Computed values

MnCo2Sn (space group Fm-3m), Li substituting for Co, 12.5% Li by DFT-PBEsol → lattice parameter a 5.918 Å, mean distance between the dopant and its 8 nearest neighbours 2.574 Å, atomic volume change ΔΩ/Ω_0 0.891 %